Computed values

[PBEsol on HSE06 geometries] Si, In_Si–V_Si center, charge -2, spin 1/2, about C2h symmetry, nucleus: Si with 4 Si at 2.35 to 2.37 Å, 2.35 Å from the atom with the most spin, mean of 4 alike: net spin on the atom (in its Voronoi cell) = 0.017 electrons
[r2SCAN on HSE06 geometries] monoclinic HfO₂ in No. 14, Li_Hf defect, charge -2, spin 1/2, about C1 symmetry, nucleus: Hf with 7 O at 2.04 to 2.26 Å, 4.76 Å from the atom with the most spin (remark: this charge is never the stable one): net spin on the atom (in its Voronoi cell) = 0.001 electrons
[HSE] 4H-SiC, P_C–V_C center, 4H polytype, charge 0, spin 1/2, on the hexagonal site of C and the quasi-cubic site of C, about Cs symmetry, nucleus: Si with 3 C at 1.90 to 1.92 Å, with the most spin, mean of 2 alike (remark: this charge is never the stable one): net spin on the atom (in its Voronoi cell) = 0.228 electrons, net s spin on the atom (in its PAW sphere) = 0.030 electrons, net p spin on the atom (in its PAW sphere) = 0.083 electrons, net d spin on the atom (in its PAW sphere) = 0.004 electrons
[r2SCAN on HSE06 geometries] β-Si₃N₄, Ptᵢ defect, charge -1, spin 1/2, about C3h symmetry, nucleus: Si with 4 N at 1.76 to 1.78 Å, 2.58 Å from the atom with the most spin, mean of 3 alike (remark: this charge is never the stable one): net spin on the atom (in its Voronoi cell) = 0.033 electrons
[HSE] alpha-quartz SiO2 in P3221, C on O's site next to interstitial F, charge 0, spin 1/2, about C1 symmetry, nucleus: Si with 3 O at 1.61 Å and 1 C at 1.82 Å, 1.82 Å from the atom with the most spin, mean of 2 alike: net spin on the atom (in its Voronoi cell) = 0.019 electrons, net s spin on the atom (in its PAW sphere) = -0.005 electrons, net p spin on the atom (in its PAW sphere) = -0.004 electrons, net d spin on the atom (in its PAW sphere) = 0.009 electrons